{"formula": "amorphous In-Ga oxide (In:Ga = 1:5)", "case": "Ga atom (bonded to 5 O at 1.86 to 2.13 Å), defect-free, quenched sample 7", "xc": "LAK on r²SCAN geometries", "remark": "such values missed their lab check; a learned potential made the glass; the sign means little, as η is near 1", "quadrupole interaction constant C_Q of the ⁷¹Ga nucleus [MHz]": -14.0}
{"formula": "the reaction cyclo[CH(O)CHCH2CH2CHCH]* → cyclo[CH(O)CHCHCH2CHCH]* + H* on Rh(100)", "xc": "rev-vdW-DF2", "remark": "this method missed its lab check", "energy barrier for the surface reaction from the adsorbed initial state [eV]": 0.20}
{"formula": "amorphous InGaZnO_x (In/Ga/Zn molar ratio 4/1/1)", "case": "O atom (bonded to 3 In and 1 Ga; 3.10 Å from the defect) at an O vacancy holding two H (charge +2; as one H on metal and a hydroxyl; the missing O was bonded to 3 In and 1 Zn; nearest metals In at 2.1 Å, In at 2.3 Å, Zn at 2.3 Å, In at 2.6 Å and Ga at 3.3 Å)", "xc": "HSE06 on r²SCAN geometries", "remark": "such values missed their lab check; a learned potential made the glass", "electric quadrupole coupling constant C_Q of the O-17 nucleus [MHz]": 3.18}
{"formula": "platinum monosilicide (PtSi)", "sg": "Pnma", "case": "MnP-type, b < a < c, uniaxial tension along [010], all other stress components relaxed", "xc": "DFT (r2SCAN)", "remark": "in r2SCAN the structure is unstable, or nearly so, even before it's strained", "lateral strain normal to both the tensile axis and [100] at 1% elongation [%]": -0.4, "lateral strain normal to both the tensile axis and [100] at 2.5% elongation [%]": -1.0, "lateral strain normal to both the tensile axis and [100] at 5% elongation [%]": -2.0, "lateral strain normal to both the tensile axis and [100] at 7.5% elongation [%]": -3.0, "lateral strain normal to both the tensile axis and [100] at 10% elongation [%]": -4.2, "lateral strain normal to both the tensile axis and [100] at 12.5% elongation [%]": -5.4}
{"formula": "reaction Zn(C2H5)(dmap)* → Zn(C2H5)* + dmap* on Ni(111)", "case": "dmap: 1-dimethylamino-2-propoxide", "xc": "optB88-vdW//rev-vdW-DF2", "remark": "the same calculation in rev-vdW-DF2 missed its lab check", "energy barrier for the surface reaction from the adsorbed initial state [eV]": 0.21, "E_TS relative to the gas-phase reactant [eV]": -2.24}
{"formula": "interstitial H in non-crystalline In-Si oxide of metal ratio In:Si = 14:1", "case": "model 3 (152 atoms/cell)", "xc": "DD-PBE0 + transition-state theory with r²SCAN prefactors", "remark": "a learned potential made the glass; the activation energy is too high, to judge by measurements on In-Ga-Zn oxides", "log10 of the defect diffusivity in cm²/s, charge +1, 100 °C": -18.5, "log10 of the defect diffusivity in cm²/s, charge +1, 200 °C": -14.8, "log10 of the defect diffusivity in cm²/s, charge +1, 300 °C": -12.5, "log10 of the defect diffusivity in cm²/s, charge +1, 400 °C": -10.8}
{"formula": "Mo(110) with a (2×1) half-layer of O in threefold hollows", "case": "band of the rock of NH2 bonded to Mo and N (mixed with the twist of NH2 bonded to Mo and N; bend of NH bonded to two Mo and N; one mode per cell) at the reacting site after the step N2H4 → NHNH2* + H* (N2H4 dissociates at a bond to H), 1.1 nm² per periodic cell", "xc": "r²SCAN+rVV10", "remark": "not checked against measurements; the product may have lower forms", "per-cell infrared absorption intensity for light polarized normal to the surface [km/mol]": 0.0}
{"formula": "Hf(NH3)F4* → Hf(NH2)(HF)F3* on Hf/N-terminated HfN(100)", "xc": "rev-vdW-DF2", "remark": "this method missed its lab check", "energy barrier for the surface reaction from the adsorbed initial state [eV]": 1.52}
{"formula": "gas-phase dissociative ionization e⁻ + Se(OiPr)2 → Se(OiPr)⁺ + OiPr + 2 e⁻", "xc": "ωB97M-V//ωB97X-D3(BJ)", "remark": "not checked against measurements", "thermochemical reaction threshold ΔE(0 K) [eV]": 10.84}
{"formula": "amorphous gallium-zinc oxide (2:1 Ga:Zn)", "case": "Ga atom (with a share of the trapped electrons; neighbours O at 1.79, 1.97 and 1.99 Å; nearest metal Ga at 2.44 Å; 1.23 Å from the defect) at an O vacancy (charge 0; the missing O was bonded to 2 Ga and 1 Zn; nearest metals Ga at 1.2 Å, Ga at 1.5 Å, Zn at 2.7 Å, Ga at 3.5 Å and Zn at 3.6 Å)", "xc": "DFT (r2SCAN)", "remark": "such values missed their lab check; a learned potential made the glass; includes a lasting rearrangement of the glass", "quadrupole interaction constant C_Q of the ⁷¹Ga nucleus [MHz]": -39.2, "EFG asymmetry parameter η": 0.05}
{"formula": "CoCl2(10-14) with a single extra CoCl2 formula unit", "case": "reaction Co* + 2 Cl* + 2 C2H6(g) → Co(C2H5)2(g) + 2 HCl(g) at the added Co atom (originally bonded to 4 Cl), 1.49 nm² slab cell", "xc": "r²SCAN+rVV10", "remark": "this method missed its lab check on which materials etch; another spin state is close in energy", "overall reaction energy, normalised to the number of atoms removed [eV]": 5.21}
{"formula": "MoSi2(110) surface step CH3CHCH3(a) → CH3CCH3(a) + H(a) (tetragonal phase, Mo/Si-terminated)", "xc": "harmonic transition-state theory on rev-vdW-DF2", "remark": "this method missed its lab check on barriers", "lg(k_fwd/s⁻¹) at 200 °C": 7.0, "lg(k_fwd/s⁻¹) at 300 °C": 8.0, "lg(k_fwd/s⁻¹) at 400 °C": 8.8, "log10(k_rev/s⁻¹) at 300 °C, per site at unit coverages": 6.8}
{"formula": "CH2CC on Ir(100)", "xc": "RPBE//rev-vdW-DF2", "remark": "the same calculation in rev-vdW-DF2 missed its lab check", "energy of formation from CH4(g) and H2(g) [eV]": 3.55}
{"formula": "monoclinic hafnium dioxide", "case": "scandium-for-hafnium substitution paired with a missing oxygen atom, 4-fold Hf-coordinated O site, mean distance 2.20 Å, total magnetic moment 0 μB for q = -1 and 1 μB for q = -2", "xc": "HISS", "remark": "the pair isn't bound at some charges; such values missed their lab check", "structural relaxation energy of the q = -1 state from the atomic positions of the q = -2 state [eV]": 0.82, "S (q = -1, from the q = -2 geometry)": 21, "effective phonon energy ħΩ in charge state -1, along the -1/-2 configuration coordinate [meV]": 30, "effective phonon energy ħΩ in charge state -2, along the -1/-2 configuration coordinate [meV]": 29}
{"formula": "Si dangling bond (backed by two O and one Si) with added S near the interface of SiO2 on Si(110)", "case": "at a depth of 1.4 Å in amorphous SiO2 from interface 1", "xc": "hybrid DFT (HSE06)", "remark": "one site in one model; a metastable level; a lower structure may be missing; the passivant also bonds to other atoms; this method missed its lab check", "ε(+1/0) − E_VBM, Si [eV]": 0.39}
{"formula": "rhodium monosilicide (RhSi)", "sg": "Pnma", "case": "sulfur interstitial defect, H2S and H2 partial pressures of 1 bar each, compound formation neglected", "xc": "PBEsol on rescaled r²SCAN geometries", "remark": "not checked against measurements", "log10 of the sulfur solubility (atoms per host atom) at 100 °C": -55.4, "log10 of the sulfur solubility (atoms per host atom) at 400 °C": -32.2, "log10 of the sulfur solubility (atoms per host atom) at 800 °C": -21.3}
{"formula": "amorphous In-Ga oxide (In:Ga = 2:1)", "case": "O atom (of a hydroxyl; neighbours Ga at 1.93 Å (which has 5 O), In at 2.21 Å (6 O), Ga at 2.34 Å (5 O); H at 0.983 Å; 0.98 Å from the defect) at interstitial H (charge +1; as a hydroxyl; nearest metals Ga at 2.4 Å, In at 2.6 Å, Ga at 2.8 Å, Ga at 2.9 Å and In at 3.0 Å)", "xc": "DFT (r2SCAN)", "remark": "such values missed their lab check; a learned potential made the glass; the sign means little, as η is near 1", "electric quadrupole coupling constant C_Q of the O-17 nucleus [MHz]": -5.24, "EFG asymmetry parameter η": 1}
{"formula": "(0001) surface of LaF3", "case": "reaction La(CF3COO)* + 2 F* → La vacancy + LaF2(CF3COO)(g) at a top La atom (originally bonded to 9 F), 1.33 nm² slab cell", "xc": "r²SCAN+rVV10", "remark": "not checked against measurements", "desorption energy of the volatile etch product [eV]": 6.31}
{"formula": "gallium(III) antimonide (GaSb)", "case": "manganese-for-gallium substitution, most stable geometry for each charge state", "xc": "DFT (r2SCAN)", "remark": "not checked against measurements", "triply degenerate eigenvalue of the elastic dipole tensor (q = -1, E_F = E_v, > 0 for dilatation of the crystal) [eV]": 1.0}
{"formula": "ordered Hf0.5Zr0.5O2", "sg": "Pc", "case": "lanthanum-for-hafnium substitution paired with a missing oxygen atom, polar orthorhombic phase, Hf and Zr in alternate (001) planes, charge +2, spin 1/2, on the O site with 2 Hf and 1 Zr at a mean 2.11 Å, about C1 symmetry, nucleus: Zr with 7 O at 2.03 to 2.28 Å, 2.28 Å from the atom with the most spin", "xc": "PBEsol on HSE06 geometries", "remark": "the defect's images may have set the spin's place", "e²qQ/h (⁹¹Zr) [MHz]": -31.8, "N↑ − N↓ in the atom's Voronoi cell [electrons]": -0.005}
{"formula": "(10-10) surface of LaCl3", "case": "reaction La* + 3 Cl* + H2(g) → La vacancy + LaHCl2(g) + HCl(g) at a top La atom (originally bonded to 8 Cl), 1.96 nm² slab cell", "xc": "rev-vdW-DF2//r²SCAN+rVV10", "remark": "r2SCAN+rVV10 missed its lab check on which materials etch", "overall reaction energy, normalised to the number of atoms removed [eV]": 6.93}
{"formula": "amorphous HfSiO4", "case": "reaction Si-O + HBr → Si-Br + H-O of one molecule with one Si-O bond, at one 1.61 Å bond picked for a low transition state, with the attacked Si bonded to 4 O, and the leaving O to 1 Si and 1 Hf at an angle of 109° to the bond", "xc": "r²SCAN+rVV10", "remark": "a learned potential made the glass; other bonds change too; the molecule is no longer intact at the start", "ZPE correction to the energy of the unreacted molecule next to the bond (relative to the free gas and bare glass) [eV]": 0.13}
{"formula": "Al8SbAs7", "sg": "F-43m", "case": "Mo on Al's site, an ordered alloy, on the 16e site with 3 As + 1 Sb neighbours at a mean 2.49 Å", "xc": "hybrid DFT (HSE06)", "remark": "less sure for a partly filled d or f shell", "(0/+1) donor level above the valence band [eV]": 0.96, "(0/+1) donor level below the conduction band [eV]": 0.71}
{"formula": "Si dangling bond (backed by two Si and one O) with added SH near the interface of La-doped HfO2/SiO2 on Si(001)", "case": "at a depth of 0.4 Å in Si, measured from interface 4 between its lower (001) face and SiO2", "xc": "hybrid DFT (HSE06)", "remark": "one site in one model; shallow levels aren't counted; a lower structure may be missing; its depth differs with its charge", "stable charge state throughout the Si band gap [e]": 0.00}
{"formula": "half-monolayer (2×1) phase of O in triply coordinated sites on W(110)", "case": "surface W atom (bonded to O and 10 W, and to O and Ru of the adsorbate; 1.2 Å below the adsorbate-free surface's top heavy atom) beside reacted RuO4 (split into O2Ru (on W) and 2 × O (on W)), surface coverage 0.88 nm⁻²", "xc": "r²SCAN on r²SCAN+rVV10 geometries", "remark": "other products may be lower", "net Bader charge of the tungsten atom in the ground state [e]": 0.74, "Bader charge of W with the core hole (hole charge included) [e]": 0.17}
{"formula": "amorphous In2O3", "case": "O atom (bonded to 4 In; 3.04 Å from the defect) (the higher in shift of 2 such) at an O vacancy holding one H (charge +1; as H on metal; the missing O was bonded to 4 In; nearest metals In at 2.0 Å, In at 2.4 Å, In at 2.5 Å, In at 2.6 Å and In at 3.4 Å)", "xc": "DFT (r2SCAN)", "remark": "not checked against measurements; a learned potential made the glass; without the cell's charged background, about 0.2 eV higher per unit of positive charge; with the core hole its sign may differ", "initial-state O 1s core-level binding energy shift relative to the O average in the defect-free film [eV]": 0.09, "initial-state O 1s core-level shift (CLS) from the same atom's binding energy in the pristine structure [eV]": 0.01}
{"formula": "amorphous InGaZnO_x (In/Ga/Zn molar ratio 3/2/1)", "case": "O atom (bonded to 3 In and 1 Ga; 3.55 Å from the defect) at an O vacancy with two H 2.1 and 4.1 Å away (charge +2; as one H on metal and a hydroxyl; the missing O was bonded to 1 In and 2 Ga; the metals nearest to the vacant site are Ga at 2.4 Å, In at 2.5 Å, Ga at 2.6 Å, In at 3.2 Å and In at 3.3 Å)", "xc": "HSE06 on r²SCAN geometries", "remark": "such values missed their lab check; a learned potential made the glass", "electric quadrupole coupling constant C_Q of the O-17 nucleus [MHz]": 2.97}
{"formula": "amorphous InGaZnO_x (In/Ga/Zn molar ratio 10/1/1)", "case": "In atom (neighbours O at 2.05, 2.13, 2.15, 2.28 and 2.29 Å; H at 1.92 Å; nearest metal In at 3.19 Å; 1.92 Å from the defect) at interstitial H (charge -1; as H on metal; nearest metals In at 1.9 Å, In at 2.1 Å, Ga at 2.3 Å, Ga at 2.6 Å and In at 2.8 Å)", "xc": "DFT (r2SCAN)", "remark": "such values missed their lab check, which had only other elements; a learned potential made the glass; usually not the lowest form at this charge", "¹¹⁵In NQCC (C_Q) [MHz]": -146, "EFG asymmetry parameter η": 0.70}
{"formula": "O-deficient site (V_O) with 2 H added, close to the a-La2O3/a-HfO2 interface", "case": "at a depth of 0.5 Å in amorphous HfO2 from interface 1", "xc": "HISS", "remark": "one site in one model; a metastable level in HSE06; the glass itself may hold the carrier; the same calculation in HSE06 missed its lab check", "thermodynamic transition level ε(0/-1) relative to the valence band maximum of amorphous La2O3 [eV]": 5.04, "thermodynamic transition level ε(-1/-2) relative to the valence band maximum of amorphous La2O3 [eV]": 4.69}
{"formula": "amorphous InGaZnO_x (In/Ga/Zn molar ratio 1/4/1)", "case": "O atom (bonded to 1 In and 2 Ga at 1.81 to 2.18 Å), quenched structure 6, no defects", "xc": "r²SCAN with semicore states", "remark": "such values missed their lab check; a learned potential made the glass", "electric quadrupole coupling constant C_Q of the O-17 nucleus [MHz]": 5.45}
{"formula": "amorphous gallium-zinc oxide (1:1 Ga:Zn)", "case": "O atom (bonded to 2 Ga and 2 Zn at 1.85 to 2.08 Å), quenched structure 4, no defects", "xc": "LAK on r²SCAN geometries", "remark": "such values missed their lab check; a learned potential made the glass", "electric quadrupole coupling constant C_Q of the O-17 nucleus [MHz]": 1.97}
{"formula": "unsupported (-111) nanosheet comprising 6 cationic layers of m-Hf0.5Zr0.5O2 (P21/c)", "case": "Hf and Zr in alternate planes, 2×1 cell, bare, doped with 1 Si for Hf per 88 Å² cell, dopants in the second cation layer", "xc": "r²SCAN on r²SCAN+rVV10 geometries", "remark": "not checked against measurements", "reaction energy for Si doping from alpha-cristobalite, expelling monoclinic-phase HfO2 [eV per Si]": 2.223, "Δ(E_vac,near − E_vac,far) on doping (faces near to and far from the dopants) [eV]": -0.17}